| crystal | space group | system | theory | remark | electron effective mass [electron masses] |
|---|---|---|---|---|---|
| NiAs-type MgTe | P6₃/mmc | biaxial ε∥ = +3%, (0001) plane | r2SCAN | - | 0.29 |
| α-CF₄ | - | under 1 GPa | r²SCAN+D3(BJ) | - | 0.66 |
| triclinic C₆H₆N₂O₂Te | P-1 | biaxial ε∥ = -1%, (001) plane | r²SCAN+D3(BJ) | - | 2.26 |
| thortveitite-type V₂Zn₂O₇ | - | under +5.4% shear between [010] and [100] | optB88-vdW | doubtful: the cells may differ in a second way, such as a distortion that only some of them made, so their differences needn't come from the stated change | 1.53 |
| tetragonal Cd₂SeTe | P-4m2 | +3% strain applied along the [100] axis | PBEsol | - | 0.04 |
| monoclinic BeRb₄AsP | Cm | - | r2SCAN | - | 0.30 |
| monoclinic C₈H₈BrNSe₂ | P2₁ | - | rVV10 | - | 2.11 |
| orthorhombic CSe₂ | Pnma | - | HSE06+D3 | doubtful | 1.34 |
| monoclinic MgNa₄Si₂Se₆ | C2 | -1% strain applied along the [100] axis | LAK | - | 0.84 |
| orthorhombic YGeNO₂ | Imma | - | HSE06 | - | 0.69 |
| C4H8N10O8 | P-1 | - | rVV10 | doubtful | 4.46 |
| GeH3Br | Cmc21 | - | GLLB-SC | - | 0.63 |
| triclinic MnC₁₈N₅H₁₆O₄ | P-1 | +4.5% strain applied along the [001] axis | rev-vdW-DF2 | doubtful | 2.92 |
| orthorhombic intermetallic Cs₂AuBi | Cmcm | biaxial ε∥ = +3%, (100) plane | HSE06 | - | 0.22 |
| monoclinic potassium gallium arsenide K₂Ga₂As₃ | P2₁/c | +0.75% strain applied along the [100] axis | PBEsol | - | 0.16 |
| monoclinic C₆H₄BBrO₂ | C2/c | - | TASK | - | 2.71 |
| C10H10Cl2HgN6O2 | P-1 | - | HSE06+D3(BJ) | doubtful | 5.91 |
| La2TaNbO8 | C2 | - | r2SCAN | - | 2.84 |
| rhombohedral NbCu₃Se₃Te | R3m | - | LDA | - | 1.00 |
| monoclinic barium titanium tin oxide Ba₂Ti₂SnO₈ | C2/m | - | PBEsol | doubtful | 2.50 |
| orthorhombic C₂H₆Cl₅SeTa | Cmc2₁ | under +3.38% shear between [001] and [100] | r²SCAN+D3(BJ) | doubtful | 4.21 |
| cubic rubidium potassium copper hydride RbKCu₂H₄ | F-43m | - | PBEsol | - | 0.23 |
| rhombohedral barium aluminum titanium oxide BaAl₂TiO₆ | R3 | R3-ordered, unlike-pair fraction 67% | PBEsol | - | 2.89 |
| trigonal CaCsSbCl₆ | P312 | - | HSE06 | - | 1.24 |